DFT results

PBEsol predicts that monoclinic indium vanadium oxide (In₂V₂O₇) (C2/m) has a total magnetic moment per atom of 0.2 μB/atom.
PBEsol gives a neutral Ru vacancy in KRuO3 (R-3) (70-atom cell, from the pure elements) a defect formation enthalpy ΔHf of 3.6 eV.
r²SCAN gives RhNiSi2 (P4mm) a lattice parameter a of 3.180 Å and a c-axis lattice parameter of 4.904 Å.
PBEsol predicts that the (101) surface of HfZr2Ga2 (P4/mbm) (11.5 Å film) has a density of states within about 0.2 eV of the Fermi energy of 1.017 states/eV per atom.
r²SCAN predicts that hexagonal Hf₄C₂SiGe (P-6m2) has a density of states within about 0.2 eV of the Fermi energy of 0.324 states/eV per atom.
r2SCAN+SOC gives luzonite (Cu₃AsS₄) a density of states within about 0.4 eV of the Fermi energy of 0.179 states/eV per atom.
r2SCAN+D3(BJ) predicts that Nb4ZnSnC2 (P-6m2) has a density of states within about 0.2 eV of the Fermi energy of 0.491 states/eV per atom.
BEEF-vdW predicts that a neutral V_Ge center (site 1 of 3) in tetragonal strontium magnesium palladium germanide (Sr₂MgPd₃Ge₄) (P-4m2) (30-atom supercell) has a density of states within about 0.4 eV of the Fermi energy of 0.506 states/eV per atom.
PBEsol gives cubic IrRhIn₂ intermetallic (Fm-3m) a density of states within about 0.2 eV of the Fermi energy of 0.578 states/eV per atom and a mean magnitude of the group velocity on the Fermi surface of 3.964 10⁵ m/s.
PET-MAD-S 1.6 (machine-learned potential) gives orthorhombic InGaAsSb (Pmm2) a highest phonon frequency at q = 0 for the cell used in the calculation of 225.6 cm-1 and a formation energy referenced to the P-4m2 phases of Ga₂AsSb and In₂AsSb of 18.58 meV per atom.
rVV10 predicts that a sheet of ScSbSe3 (P21/m) (1 layer) has an energy of cleavage of 0.3 J/m2.
PET-OMat-S (machine-learned potential) predicts that CuIrPt2Ni4Al8 (C2/m) has an incompressibility of 164 GPa.
r²SCAN gives a neutral V_Ba center in monoclinic BaMg₁₁Zn intermetallic (C2/m) (52-atom supercell, referenced to the pure elements) a defect formation enthalpy ΔHf of 2.8 eV.
r²SCAN predicts that tetragonal Ca₂Au₃InGa₄ intermetallic (P-4m2) has a formation energy per atom of -0.6 eV atom⁻¹.
r²SCAN predicts that monoclinic Cs₄Pd₂Te₃Se (Pm) (remark: doubtful: the cell and its end members may not have kept one structure) has a formation energy referenced to the Pbam phases of Cs₂PdTe₂ and Cs₂PdSe₂ of 6.106 meV per atom.
HSEsol gives a neutral Ru-on-Al antisite in Hf6RuAl2 (P-62m) (27-atom cell) a density of states within about 0.4 eV of the Fermi energy of 0.728 states/eV per atom.